[RPBE] Cu-Al compound Cu4Al3 (No. 166), (11-20)-oriented surface, film thickness 6.7 Å: work function = 3.98 eV
[PBE] CaC2-type LaC2 (100), film thickness 3.9 Å: work function = 2.86 eV
[PBE] FeNi (P-6m2), (11-20) surface, 7.6 Å film: work function = 4.20 eV
[HSE06] strontium silicide (SrSi2), slab model of the (001) surface, thickness ≈ 8 Å, Ga substituted for the outermost Si: work function = 3.17 eV
[LDA] fcc Co (111), film thickness 8.0 Å: work function = 5.36 eV [expt.: Co (fcc, Fm-3m): work function = 5 eV]
[SCAN] half-Heusler TaFeSb (110), film thickness 14.7 Å (remark: doubtful): work function = 4.26 eV
[PBE] WAlN2 (P3m1), (11-20) surface, 7.5 Å film: work function = 3.61 eV
[PBEsol] niobium oxide (NbO2), free-standing 2D crystal: work function = 7.11 eV
[PBEsol] strontium iron oxide (Sr3Fe2O5) (No. 71), (010)-oriented surface, film thickness 5.7 Å: work function = 2.50 eV
[r2SCAN] MoSSe, Bi substituting for Mo (next to 4 S and 2 Se) in a sheet, 25% Bi: work function = 5.51 eV
[PBE] Zr-Al-Pb compound Zr4AlPb (No. 187), (11-20)-oriented surface, film thickness 5.0 Å: work function = 3.67 eV
[PBE] half-Heusler HfNiSn (F-43m), (110) surface, 6.5 Å film: work function = 4.29 eV